[r²SCAN] amorphous In-Ga-Zn-O (In:Ga:Zn = 5:1:3), In atom (bonded to 5 O at 2.05 to 2.29 Å), defect-free quenched configuration #2 (remark: such values missed their lab check, which had only other elements; a learned potential made the glass): ¹¹⁵In NQCC (C_Q) = -278 MHz, EFG asymmetry parameter η = 0.78
[ωB97M-V//ωB97X-D3(BJ)] gas-phase electron-impact dissociative ionization e + H2NCH2CH2NH2 → CH2NH2⁺ + CH2NH2 + 2e, parent molecule: ethylenediamine: thermochemical onset at 0 K = 9.39 eV
[LAK on r2SCAN geometries] reduced-density amorphous InGaZnO4 (ρ = 5.53 g cm⁻³), In atom (bonded to 6 O; 2.62 Å from the defect) at interstitial H (charge +1; as a hydroxyl; nearest metals In at 2.6 Å, Ga at 2.6 Å, In at 3.0 Å, Ga at 3.0 Å and Zn at 3.5 Å) (remark: such values missed their lab check, which had only other elements; a learned potential made the glass; includes a lasting rearrangement of the glass): ¹¹⁵In NQCC (C_Q) = 186 MHz
[r2SCAN-D4//ωB97X-D3(BJ)] gas-phase dissociative ionization e⁻ + Zr(CH2SiMe3)Cl3 → ZrCl3 + CH2SiMe3⁺ (rearranged) + 2 e⁻ (remark: not checked against measurements): thermochemical onset at 0 K = 9.57 eV
[r2SCAN+rVV10] HfF4 (100), reaction Hf* + 4 F* + 4 SiI4(g) → Hf vacancy + HfI4(g) + 4 SiFI3(g) at a top Hf atom (originally bonded to 6 F), 1.52 nm² slab cell (remark: this method missed its lab check on which materials etch): total reaction energy per atom removed = 2.67 eV
[r²SCAN] zinc-blende indium monoarsenide (F-43m, #216), substitutional erbium impurity at the indium site, zero net charge (remark: the host's gap nearly or wholly closes in this functional): isotropic on-site force constant of Er = 9.4 eV/Å²
[RPBE ΔSCF on r2SCAN+rVV10 geometries] bare, unpassivated NiSi(010) (space group No. 62, Pnma setting, b shortest), Al atom (in C4H10AlO; bonded to O and C, and to Ni and Si of the surface) of reacted AlMe2(OiPr) (split into C4H10AlO (on Ni and Si) and CH3 (on Si)), coverage 0.44 × 10¹⁴ cm⁻² (remark: its lab check passed, but had no case like this; the thin slab distorts; the surface is metastable, as it has a lower form; its calibration, in a metal, may not carry over; other products may be lower): Al 2p3/2 core-level binding energy relative to E_F (calibrated against one experimental peak) = 72.90 eV
[B2GP-PLYP-D3(BJ)//ωB97X-D3(BJ)] gas-phase dissociation CH3CHFCH3 → iPr + F, parent molecule: 2-fluoropropane (remark: not checked against measurements): bond dissociation energy D_0 = 4.81 eV
[RPBE//rev-vdW-DF2] reaction TiCpCl* → TiCl* + (Cp)* on Si-terminated TiSi(210) (axes b < c < a) (remark: DFT didn't follow the whole path): forward activation barrier from the adsorbed reactant = 1.77 eV
[GGA-PBEsol] NH2/NH-terminated β-Si3N4(0001) (6.0 NH2 nm⁻², 6.0 NH nm⁻²), band of the C-H stretch of CH3 bonded to N (the 2nd highest in wavenumber of 4 such; one mode per cell) at the reacting site after the step N-H* + Hf(NEtMe)4 → N-Hf(NEtMe)3* + HNEtMe, 1.5 nm² per periodic cell (remark: not checked against measurements; the product may have lower forms): infrared intensity per cell for polarization perpendicular to the surface = 1.5 km/mol
[optB86b-vdW on r2SCAN geometries] cubic nickel monoaluminide (Pm-3m, #221), vacancy-mediated migration of manganese, substitutional on the Al site, paired with V_Al (remark: not checked against measurements; activation energies built on it missed their lab check): E_m (3D) = 2.07 eV, peak energy of the highest impurity–vacancy exchange step, measured from the most strongly bound impurity–vacancy pair = 2.07 eV
[r²SCAN] cubic elemental silicon (Fd-3m, #227), chromium interstitial at the 30° Shockley partial, Burgers vector 1/6⟨112⟩, line along ⟨110⟩, glide plane (111), core structure: glide set, with its core atoms paired along the line, one defect per 15.4 Å of line: nearest-neighbor distance of Cr at the dislocation core, charge state +1 = 2.67 angstrom, net atomic charge of Cr at the dislocation core from Löwdin population analysis, charge state +1 = 0.80 e, Hirshfeld magnetic moment of Cr at the dislocation core in charge state +1 = 4.05 Bohr magnetons, distance r from the core center, most stable site, charge state +1 = 1.2 angstrom, excess Voronoi volume of its most stable site in the clean dislocation core, for charge state +1 = 2.0 %
[r²SCAN] amorphous In-Ga-Zn-O (In:Ga:Zn = 3:1:1), In atom (bonded to 6 O; 3.80 Å from the defect) at interstitial H (charge -1; as a hydroxyl; nearest metals In at 2.7 Å, In at 2.8 Å, In at 2.9 Å, Ga at 2.9 Å and Zn at 3.1 Å) (remark: not checked against measurements; a learned potential made the glass; it may ionize in a larger cell; metals trap two of the electrons, and in HSE06 such forms are almost never as stable as charge +1; includes a lasting rearrangement of the glass; without the cell's charged background, about 0.2 eV higher per unit of positive charge; with the core hole its sign may differ): initial-state ΔBE(In 1s) vs. the In mean in the defect-free film = -0.52 eV, In 1s binding energy shift in the initial-state approximation, relative to the same atom without the defect = -0.01 eV
[scalar-relativistic r2SCAN] free pair of neutral niobium atoms, lowest-energy electronic solution found, interaction potential in units of the bare nucleus–nucleus Coulomb energy (remark: not checked against measurements): screening function φ(1.3 Å) = 0.00199, screening function φ(1.4 Å) = 0.00116, screening function φ(1.5 Å) = 0.000592, screening function φ(1.6 Å) = 0.000223, screening function φ(1.8 Å) = -0.000166, screening function φ(2 Å) = -0.000284
[GGA-PBEsol] a (100) superlattice of rutile TiO2 and HfO2, 3 and 1 cation planes in turn, stress-free, space group P2, the ideal rutile cell's axes (remark: not checked against measurements): a-axis lattice constant = 4.650 angstrom, unit-cell dimension b = 4.646 angstrom, lattice constant c = 3.037 angstrom, V_cell/Z = 32.81 Å^3, maximum deviation from 90° of the angles between lattice vectors = 0.3 degrees
[r²SCAN] S substituting for W at the (114)[1-10] symmetric tilt grain boundary in C11b WSi2, substituting on the most open W site, one solute atom per 0.82 nm² (remark: not checked against measurements; the solute relaxes over 1 Å off that site): segregation energy relative to a substitutional site in bulk WSi2 (negative = favorable segregation) = -2.27 eV
[transition-state theory on optB88-vdW//r2SCAN+rVV10] amorphous Ta2O5 surface with an OH density of 4.7 nm⁻², H2O adsorbed on a full inhibitor layer of trimethoxy(propyl)silane (bound by Si(nPr)(OMe)3 + H* → SiC5H13O2* + CH4O; 1.6 per nm²), 1.27 nm² supercell, gas pressure 10 Pa (remark: r2SCAN+rVV10 missed its lab check on layers' densities and losses; one patch of a glass that a learned potential made; the slab has a lower form): common logarithm of the fraction of sites occupied by the intact molecule at equilibrium at 250 °C, disregarding reactions = -6.5
[r2SCAN on HSE06 geometries] corundum (aluminum(III) oxide), complex formed by a substitutional magnesium impurity at the aluminum site and a hydrogen interstitial, charge +2, spin 1, about C1 symmetry, nucleus: O with 4 Al at 1.87 to 2.02 Å, 2.48 Å from the atom with the most spin: e²qQ/h for ¹⁷O = -1.08 MHz, atomic spin population (Voronoi partitioning) = 0.152 electrons
[LAK on r2SCAN geometries] amorphous In-Ga-Zn oxide (In:Ga:Zn = 4:1:1), O atom (bonded to 4 In; 3.96 Å from the defect) at an O vacancy holding one H (charge -1; as H on metal; the missing O was bonded to 4 In; nearest metals Ga at 1.7 Å, In at 1.7 Å, In at 1.8 Å, In at 3.2 Å and Zn at 3.6 Å) (remark: such values missed their lab check; a learned potential made the glass; it may ionize in a larger cell; metals trap two of the electrons, and in HSE06 such forms are almost never as stable as charge +1): ¹⁷O quadrupole coupling constant (C_Q) = 1.67 MHz
[scalar-relativistic r2SCAN] an isolated pair of neutral Ag and Hf atoms, lowest electronic state found, spin-unrestricted: ⟨S²⟩ at 1.5 Å = 3.76, ⟨S²⟩ at 1.6 Å = 3.77, ⟨S²⟩ at 1.8 Å = 3.77, ⟨S²⟩ at 2 Å = 3.77, ⟨S²⟩ at 2.2 Å = 3.77, ⟨S²⟩ at 2.4 Å = 1.52
[ωB97X-D3(BJ)] gaseous Cr(PF3)3⁻, sextet, anion of: tris(trifluorophosphine)chromium (remark: a ground state's spin is unsure): minimum Cr–P distance between central atom and ligand = 2.196 angstrom, maximum centre-to-ligand Cr–P distance = 2.228 angstrom, θ_min(P–Cr–P) = 98 degrees, θ_max(P–Cr–P) = 161 degrees
[RPBE ΔSCF on r2SCAN+rVV10 geometries] Mo(110) (clean surface), O atom (bonded to C, and to 2 Mo of the surface) of intact adsorbed HCOOH, coverage 0.89 × 10¹⁴ cm⁻² (remark: not checked against measurements): ΔBE(O 1s) vs. O bonded to C in HCOOH(g) (adsorbate-free surface work function Φ added) = -3.01 eV
[PBE0-D3(BJ)//ωB97X-D3(BJ)] gaseous Mn(CO)5, name: pentacarbonylmanganese (remark: not checked against measurements): vertical ionisation energy (VIE) = 7.83 eV
[transition-state theory on ωB97M-V//PBE0-D3(BJ)] gas-phase reaction BMe3 + HF → BMe2F + CH4 (remark: not checked against measurements; the barrier from the reactants' complex may be much higher): common logarithm of the pseudo-unimolecular rate constant in s⁻¹ at 200 °C with the co-reactant at 100 Pa = -5.8, common logarithm of the pseudo-unimolecular rate constant in s⁻¹ at 300 °C with the co-reactant at 100 Pa = -4.3, common logarithm of the pseudo-unimolecular rate constant in s⁻¹ at 400 °C with the co-reactant at 100 Pa = -3.2